Simulation summary

- YCo3B2 [P6/mmm], on the lattice of ScCo3B2: LDA mean density of states in a window of roughly ±0.2 eV centred on EF 0.510 states/eV per atom, maximum local spin moment 0.000 μ_B
- Ag3CuAu2Sn2 [Amm2]: HSEsol mean density of states in a window of roughly ±0.2 eV centred on EF 0.225 states/eV per atom
- Nb2Pd3 [Immm, #71]: HSEsol mean density of states in a window of roughly ±0.2 eV centred on EF 0.555 states/eV per atom
- Nb4Au [I4/m]: LDA mean density of states in a window of roughly ±0.2 eV centred on EF 0.962 states/eV per atom
- Al4Ti [I4/m, #87]: HSE06 mean density of states in a window of roughly ±0.2 eV centred on EF 0.460 states/eV per atom
- SiTiZn2 [P4/mmm, #123]: PBEsol mean density of states in a window of roughly ±0.2 eV centred on EF 0.298 states/eV per atom, mean Fermi speed 6.230 10⁵ m/s, GH 81.64 GPa, isotropic Young's modulus in the Voigt–Reuss–Hill (VRH) scheme 202.6 GPa, c11 238.3 GPa, c12 83.80 GPa
- NTaV3 [Pm-3m, #221]: SG4 mean density of states in a window of roughly ±0.2 eV centred on EF 1.059 states/eV per atom
- ordered BaGa0.5Al3.5 [P-4m2, #115]: HSE06 (remark: doubtful) mean density of states in a window of roughly ±0.2 eV centred on EF 0.164 states/eV per atom
- Mo3Ti [P4/mmm, #123]: HSE06 mean density of states in a window of roughly ±0.2 eV centred on EF 0.639 states/eV per atom, mean Fermi speed 6.661 10⁵ m/s
- NbVW [P-3m1], +1.8% shear strain between [0001] and [1-100]: HSE06 mean density of states in a window of roughly ±0.2 eV centred on EF 0.840 states/eV per atom, E(ε) − E(0) 0.818 meV/atom, shearing stress 0.671 GPa
- CuPt4 [I4/mmm, #139]: PBEsol mean density of states in a window of roughly ±0.2 eV centred on EF 1.482 states/eV per atom
- Cr2MoN4V [P3m1, #156], (0001) biaxial strain, ε = +0.8%: HSE06 mean density of states in a window of roughly ±0.2 eV centred on EF 0.335 states/eV per atom, E(ε) − E(0) 2.768 meV/atom, mean in-plane stress (negative in compression) 6.227 GPa